Calculated properties

When the recoil ejection of GeF from the surface of clean Ge(100)-p(2×2) buckled-dimer surface after addition of 4.7 F atoms per nm² (whole GeF group kicked along the outward surface normal, 3 Ge–Ge bonds to the surface, group's Ge atom 1.64 Å below the topmost atom, 1.28 nm² cell, 0 K) is calculated with r2SCAN molecular dynamics (remark: this method missed its lab check on differences between elements' cohesive energies; a weaker kick sends it skimming sideways, and might free it in the end; the threshold for a recoil of one of its atoms alone could be quite different), the min. recoil energy required for ejection is 5.89 eV and the minimum recoil energy for ejection over the removal energy at frozen geometry is 1.24.
When the recoil ejection of N from the surface of β-Si3N4(0001) with 6.0 Cl and 6.0 NH per nm² (kick along the outward normal to the N atom, which has 3 N-Si bonds to the surface and lies 1.73 Å below the highest atom, 1.50 nm² cell at 0 K) is calculated with r2SCAN molecular dynamics (remark: not checked against measurements), the min. recoil energy required for ejection is 13.5 eV and the minimum recoil energy for ejection over the removal energy at frozen geometry is 1.23.